DFT results

formula & symmetry & functional & width of hyperbolic range [eV] & mean interband ε2 from 800 to 2500 nm \\
\hline
YNiPt & P$\bar{6}$2m & r²SCAN & 0.00 & 43 \\
Ca$_5$PdIn$_4$ & P4/mmm & r²SCAN & 0.00 & 17 \\
AgSnSb$_2$Te$_4$ & P2/m & r²SCAN+rVV10 & 0.00 & 46 \\
CaZnGa$_3$ & I4mm & r²SCAN & 0.23 & 17 \\
La$_2$Pd$_4$AuGa$_3$ & P$\bar{4}$m2 & r²SCAN & 0.00 & 40 \\
SrGa & Pnma & r²SCAN & 0.00 & 18 \\
In2AlSe4 & I-42m & r²SCAN+rVV10 & 0.10 & 1.1 \\
Ni$_3$Au$_2$Sn$_2$ & R$\bar{3}$m & r²SCAN & 0.00 & 31 \\
Co$_2$Rh$_3$ & C2/m & r²SCAN & 0.00 & 80 \\
Cu$_2$FeAl & P4/mmm & r²SCAN & 0.00 & 37 \\
La2PtCu & Amm2 & r²SCAN & 0.00 & 32 \\
CaYRh4Ge4 & P4/mmm & r²SCAN & 0.00 & 26 \\
Ca$_2$Ag$_2$Ga & C2/m & r²SCAN & 0.00 & 38 \\
Co$_5$Ni$_3$ & I$\bar{4}$m2 & r²SCAN & 0.00 & 39 \\
Ta$_4$GeC$_2$As & P$\bar{6}$m2 & r²SCAN & 0.00 & 33 \\
LaPd4Sb & Cmmm & r²SCAN & 0.00 & 34 \\